First-principles data

The solute W on the (111) surface of Cu (Fm-3m) (unreconstructed, with the B step (close-packed, with a triangular microfacet), on the vicinal (332) surface with terraces 11.7 Å wide, one W per 7.6 Å of step, with W attached to the step as an adatom) was studied in r2SCAN+rVV10 on rescaled PBEsol geometries, where its W magnetic moment equals 2.0 Bohr magnetons.

The W impurity on the (110) surface of molybdenum (Im-3m) (unreconstructed, with the step along [1-11], on the vicinal (5 4 -1) surface with terraces 11.5 Å wide, one W per 8.1 Å of step, with W attached to the step as an adatom) was studied in GGA-PBEsol, where its W magnetic moment equals 0.0 Bohr magnetons.